First-principles data

When Pd on In's site in zinc-blende InP in F-43m (net spin 2 μB at charge -1 and 1 μB at charge -2) is calculated with r²SCAN (remark: the spin is unsure; one charge would lose its carrier to a band; this method missed its lab check), the double acceptor level (2−/−) above E_v is 1.04 eV and the double acceptor level (2−/−) below E_c is -0.01 eV.
We ran HSE on a native Si interstitial in Si (total magnetic moment 0 μB for q = +2 and 1 μB for q = +1) (remark: one charge is never the lowest (negative U)) and found that its double donor level (+/2+) above E_v is 0.69 eV and its double donor level (+/2+) below E_c is 0.45 eV.
When Fe on Ga's site next to interstitial H in β-Ga2O3 in C2/m (on the Ga site with 6 O neighbours at a mean 2.00 Å, net spin 5 μB at charge +1 and 4 μB at charge 0, in a metastable form at charge +1) is calculated with DD-r²SCAN, the donor level (0/+) above E_v is 3.86 eV and the donor level (0/+) below E_c is 1.68 eV.
We ran r²SCAN on substitutional Ti on the Zr site in baddeleyite (ZrO2) (total magnetic moment 1 μB for q = -1 and 2 μB for q = -2) (remark: one charge would lose its carrier to a band; this method missed its lab check) and found that its double acceptor level (2−/−) above E_v is 4.24 eV and its double acceptor level (2−/−) below E_c is -0.09 eV.